| Compound | Case | Theory | Remark | Quadrupole coupling C_Q of ⁶⁷Zn [MHz] |
|---|---|---|---|---|
| amorphous InGaZnO₄ (a-InGaZnO₄) | Zn atom (bonded to 4 O; 3.22 Å from the defect) at interstitial H (charge -1; as H on metal; nearest metals Zn at 1.6 Å, Zn at 1.8 Å, In at 2.7 Å, In at 2.7 Å and Zn at 3.2 Å) | LAK on r2SCAN geometries | such values missed their lab check; a learned potential made the glass; usually not the lowest form at this charge; includes a lasting rearrangement of the glass | -14.9 |